{"formula": "HfO2", "sg": "Pca21", "case": "C on O's site next to Si on Hf's site, in its lowest form at each charge", "xc": "DD-r²SCAN", "remark": "the supercell may bias an open shell's anisotropy; not checked against measurements", "linear strain dependence of the formation energy under in-plane biaxial tension on (001), defect charge +1, Fermi level pinned at the valence band edge [meV/%]": -132, "dE_f/dε (uniaxial stress ∥ [100], tensile ε > 0, q = +1, E_F = E_VBM) [meV/%]": -30}
{"formula": "InGaZnO4", "sg": "P2/m", "case": "vacancy of In, with its cations ordered, in its lowest form at each charge", "xc": "DD-r²SCAN", "remark": "a doubtful state; the supercell may bias an open shell's anisotropy; not checked against measurements", "biaxial strain coefficient of the formation energy, (001) plane, tensile strain positive, charge state q = 0 [meV/%]": 75, "strain derivative of the defect formation energy under uniaxial tension along [100], charge state 0 [meV/%]": 23}
{"formula": "corundum (Al2O3)", "case": "nitrogen–copper defect pair (N_O–Cu_i), minimum-energy configuration at every charge state", "xc": "DD-r²SCAN", "remark": "the supercell may bias an open shell's anisotropy; not checked against measurements", "linear strain dependence of the formation energy under in-plane biaxial tension on (001), defect charge +1, Fermi level pinned at the valence band edge [meV/%]": -74, "strain derivative of the defect formation energy for uniaxial stress along [100] (tensile strain positive), charge state +1, E_F at the VBM, minimum over defect orientations [meV/%]": -47, "max. dE_f/dε over orientations (uniaxial stress ∥ [100], tensile ε > 0, q = +1, E_F = E_VBM) [meV/%]": -1}
{"formula": "beta-Si3N4", "case": "rhodium atom occupying a silicon lattice site, minimum-energy configuration at every charge state", "xc": "HSE06", "remark": "the supercell may bias an open shell's anisotropy; not checked against measurements", "linear strain dependence of the formation energy under in-plane biaxial tension on (001), defect charge -1, Fermi level pinned at the valence band edge [meV/%]": -161, "strain derivative of the defect formation energy for uniaxial stress along [100] (tensile strain positive), charge state -1, E_F at the VBM, minimum over defect orientations [meV/%]": -165, "max. dE_f/dε over orientations (uniaxial stress ∥ [100], tensile ε > 0, q = -1, E_F = E_VBM) [meV/%]": 21}
{"formula": "α-quartz SiO2", "sg": "P3221", "case": "B on Si's site next to interstitial Cu, in its lowest form at each charge", "xc": "HSE06", "remark": "the supercell may bias an open shell's anisotropy; not checked against measurements", "linear strain dependence of the formation energy under in-plane biaxial tension on (001), defect charge +1, Fermi level pinned at the valence band edge [meV/%]": 17, "strain derivative of the defect formation energy for uniaxial stress along [100] (tensile strain positive), charge state +1, E_F at the VBM, minimum over defect orientations [meV/%]": -15, "max. dE_f/dε over orientations (uniaxial stress ∥ [100], tensile ε > 0, q = +1, E_F = E_VBM) [meV/%]": 25}
{"formula": "monoclinic Ga2O3", "case": "tungsten atom occupying a gallium lattice site, minimum-energy configuration at every charge state", "xc": "HSE06", "remark": "the supercell may bias an open shell's anisotropy; not checked against measurements", "linear strain dependence of the formation energy under in-plane biaxial tension on (001), defect charge +2, Fermi level pinned at the valence band edge [meV/%]": -78, "dE_f/dε (uniaxial stress ∥ [100], tensile ε > 0, q = +2, E_F = E_VBM) [meV/%]": 18}
{"formula": "bixbyite In2O3", "sg": "Ia-3, #206", "case": "copper atom occupying an indium lattice site, minimum-energy configuration at every charge state", "xc": "DD-r²SCAN", "remark": "the spin is unsure; the supercell may bias an open shell's anisotropy; not checked against measurements", "minimum dE_f/dε over defect orientations for biaxial tensile strain in the (001) plane, q = +1, E_F at the VBM [meV/%]": 47, "maximum dE_f/dε over defect orientations for biaxial tensile strain in the (001) plane, q = +1, E_F at the VBM [meV/%]": 111, "strain derivative of the defect formation energy for uniaxial stress along [110] (tensile strain positive), charge state +1, E_F at the VBM, minimum over defect orientations [meV/%]": 12, "max. dE_f/dε over orientations (uniaxial stress ∥ [110], tensile ε > 0, q = +1, E_F = E_VBM) [meV/%]": 38}
{"formula": "HfZrO4", "sg": "Pc, #7", "case": "vacant zirconium site, ordered alloy, lowest-energy configuration for each charge state", "xc": "HSE06", "remark": "not checked against measurements", "linear strain dependence of the formation energy under in-plane biaxial tension on (001), defect charge -4, Fermi level pinned at the valence band edge [meV/%]": -128, "dE_f/dε (uniaxial stress ∥ [100], tensile ε > 0, q = -4, E_F = E_VBM) [meV/%]": 42}